Calculated properties

Within PBEsol with a finer k-mesh on r2SCAN+rVV10 geometries, a short-circuited W(110)/Hf0.5Zr0.5O2(001)/W(110) capacitor with a polar Pca2_1 film (8 cation planes thick, ordered alloy, epitaxially strained bcc W, ideally abrupt interfaces, single polar domain, polarization with cubic fluorite as zero, directed toward the top, extra H atom between bottom-counted cation planes 5 and 6, one per 79 Å², neutral) (remark: not checked against measurements) is found to have a formation energy of the added H, relative to H2 at 0 K, uncorrected of 0.79 eV.